Calculated properties

According to a mean-field microkinetic model on rev-vdW-DF2 (worse than guessing on published processes), thermal ALD of Ru on Ru(10-15) from Ru(cymene)(chd), then H2 (doses: 10 Pa for 2 s then 100 Pa for 10 s, with 5 s purges, chd: 1,3-cyclohexadiene, cymene: p-cymene) (remark: this model missed its lab check; every site acts as a step edge in the model; the precursor already loosens a ligand as it lands; the model has no sink for the precursor's carbon, so any that stays limits growth; by-products leave only because the model's crowding weakens their binding; unlimited, CVD-like growth from an endless supply of gas, with solid C favoured; not yet steady) has a net Ru growth per cycle at 300 °C of 37 atoms/nm².